We ran ωB97M-V//r2SCAN+rVV10 on a full inhibitor layer of (diethylamino)trimethylsilane (bound by SiMe3(NEt2) + H* → SiC3H9* + C4H11N) on a-SiO2 with an OH site density of 4.1 sites/nm² (inhibitor coverage 2.8 nm⁻² (molecules), 1.45 nm² cell) (remark: r2SCAN+rVV10 missed its lab check on layers' densities and losses; one patch of a glass that a learned potential made; the slab has a lower form) and found that its mean reaction energy per molecule is -0.96 eV and its reaction energy of putting back the most weakly held molecule is -0.75 eV.

We ran ωB97M-V without VV10//ωB97X-D3(BJ) on gaseous Ta(NH2)5 (name: pentaamidotantalum) (remark: not checked against measurements) and found that its mean static electronic polarizability is 14.3 Å³.

We ran one-shot HSE06 on r2SCAN+rVV10 orbitals and geometries on a freestanding (100)-oriented ZrO2 thin film 6 cation layers thick, cut from the ferroelectric orthorhombic Pca2_1 phase (polar axis along c, 1 H2O adsorbed on each surface per 26 Å² cell) (remark: the same calculation in r2SCAN+rVV10 missed its lab check) and found that its surface energy (mean of both faces, relative to the crystal and free H2O at 0 K) is 0.37 J/m² and its energy change from the bare film (per H2O taken up, negative if favorable) is -1.615 eV.

When gaseous Hdmap (name: 1-dimethylamino-2-propanol) is calculated with binary-encounter-Bethe (BEB) theory on Hartree-Fock orbitals with an ωB97M-V threshold (remark: not checked against measurements), the electron energy at the peak of the ionization cross section is 80 eV.

When the type A step edge (close-packed, square-microfaceted) on the nitrogen-terminated (111) face of titanium nitride (TiN) (Fm-3m, No. 225) ((112) vicinal, 6.9 Å terraces, step height 1 layer, no reconstruction, 2nd-lowest-energy edge termination (PBEsol, midpoint μ), min. CN = 3 at Ti, N deficit 1.3 atoms/period vs bulk + terraces, reported site: N with CN = 3 (r_cut = 2.53 Å)) is calculated with DFT-PBEsol, the outward displacement from the bulk site (normal to the vicinal surface) is -0.17 Å and the mean change in its bond lengths from the bulk is -9.0 %.

We ran rev-vdW-DF2//r2SCAN+rVV10 on Zr(OiPr)4 adsorbed on hydroxylated α-Al2O3(0001), with 15.3 bridging OH per nm² (molecularly adsorbed at 0.73 per nm²) (remark: not checked against measurements; counts from the monomer, though the vapour can be largely dimers) and found that its adsorption energy (negative if bound) is -1.82 eV.

We ran r2SCAN+rVV10 on SF6 adsorbed on fluorinated β-Ga2O3(010), with 2.9 terminal F and 8.7 bridging F per nm² (coverage 0.73 per nm², intact) (remark: the surface is metastable, as it has a lower form) and found that its deformation energy of the surface is 0.03 eV, its deformation energy of the adsorbate is 0.04 eV, its interaction energy of the deformed adsorbate and surface is -0.54 eV and its nonlocal dispersion term of the adsorption energy is -0.30 eV.

We ran rev-vdW-DF2 on an ordered monolayer of the phosphonic acid C6H7O3P (R-PO(OH)2 → RPO3H* + ½ H2, R = phenyl) on clean Mo(110) (molecular coverage 3.58 nm⁻², 1 per periodic cell) and found that its mean number of bonds to the surface is 3 per molecule and its mean bond length from the molecule's O to the surface's Mo is 2.28 Å.